Formula, Case, Theory, Remark, Result
antiparallel-stacked HfSe₂ bilayer in the AbC AcB configuration, "stacking listed bottom to top, anions in uppercase, under an out-of-plane electric field D/ε0, positive pointing up, fixed atomic positions, step = top minus bottom vacuum potential, excluding the drop of the applied field itself", rev-vdW-DF2, not checked against measurements, electrostatic potential step at D/ε0 = -2 V/nm -2032.7 mV; electrostatic potential step at D/ε0 = -1 V/nm -976.0 mV; electrostatic potential step at D/ε0 = -0.4 V/nm -342.2 mV; electrostatic potential step at D/ε0 = 0 V/nm 80.4 mV; electrostatic potential step at D/ε0 = 0.4 V/nm 503.1 mV; electrostatic potential step at D/ε0 = 1 V/nm 1137.2 mV
4-layer stack of BN in Ab Bc Ab Bc stacking, "stacking listed bottom to top, anions in uppercase, under an out-of-plane electric field D/ε0, positive pointing up, fixed atomic positions, step = top minus bottom vacuum potential, excluding the drop of the applied field itself", HSE06 on r²SCAN+rVV10 geometries, not checked against measurements, electrostatic potential step at D/ε0 = -2 V/nm -1501.6 mV; electrostatic potential step at D/ε0 = 0 V/nm 109.6 mV; electrostatic potential step at D/ε0 = 2 V/nm 1722.0 mV
"MoS₂ multilayer with 3 layers ordered AbA, CaC, AbA from bottom to top", "stacking listed bottom to top, anions in uppercase, under an out-of-plane electric field D/ε0, positive pointing up, fixed atomic positions, step = top minus bottom vacuum potential, excluding the drop of the applied field itself", r²SCAN+rVV10, not checked against measurements, electrostatic potential step at D/ε0 = -2 V/nm -3079.4 mV; electrostatic potential step at D/ε0 = -1 V/nm -1539.6 mV; electrostatic potential step at D/ε0 = -0.4 V/nm -615.9 mV; electrostatic potential step at D/ε0 = 0 V/nm 0.0 mV; electrostatic potential step at D/ε0 = 0.4 V/nm 615.8 mV; electrostatic potential step at D/ε0 = 1 V/nm 1539.6 mV